We ran DFT (PBEsol) on AuDy5Tl4(105) surface [P4/mmm, tetragonal] and found that its surface energy per unit area is 0.96 J/m².

We ran r2SCAN meta-GGA on AsP3Sn2Zn2(20-1) surface [C2, monoclinic] and found that its surface energy per unit area is 0.78 J/m².

When Ag4CdSr(100) surface [Cmmm, orthorhombic] is calculated with r2SCAN meta-GGA, the surface energy per unit area is 0.81 J/m².

When InS3Sb(101) surface [P2_1/m, monoclinic] is calculated with r²SCAN+rVV10, the surface energy per unit area is 0.36 J/m².

When the (331) surface of Ho2Pd6Be [Fm-3m] is calculated with r2SCAN meta-GGA, the surface energy per unit area is 1.71 J/m².

When LiN2P(100) surface [I-42d, tetragonal] is calculated with r2SCAN meta-GGA, the surface energy per unit area is 2.34 J/m².

We ran r2SCAN meta-GGA on AgFHgS(210) surface [Pmma, orthorhombic] (remark: perhaps lowered by a distortion) and found that its surface energy per unit area is 0.34 J/m².

We ran r2SCAN meta-GGA on Co23Zr6(311) surface [Fm-3m, cubic] and found that its surface energy per unit area is 2.57 J/m².

When CHf4N(211) surface [Imma, orthorhombic] is calculated with r2SCAN meta-GGA, the surface energy per unit area is 2.27 J/m².

We ran r2SCAN meta-GGA on the (011) surface of Mn3Sn2 [Pnma] and found that its surface energy per unit area is 0.95 J/m².

We ran r2SCAN meta-GGA on Ca5Ge3O11(01-1) surface [P-1, triclinic] and found that its surface energy per unit area is 0.80 J/m².

We ran r2SCAN meta-GGA on BNZr4(110) surface [Imma, orthorhombic] and found that its surface energy per unit area is 1.72 J/m².

We ran r²SCAN+rVV10 on Hf2Zn(100) surface [I4/mmm, tetragonal] and found that its surface energy per unit area is 2.35 J/m².

When ordered Hf0.75Zr0.25N(10-10) surface [P-6m2, hexagonal] is calculated with r2SCAN meta-GGA, the surface energy per unit area is 2.22 J/m².

We ran r2SCAN meta-GGA on CdIn5Tm2(112) surface [P4/mmm, tetragonal] and found that its surface energy per unit area is 0.85 J/m².

We ran r2SCAN meta-GGA on Ag2CdGeS4(112) surface [I-4, tetragonal] and found that its surface energy per unit area is 0.51 J/m².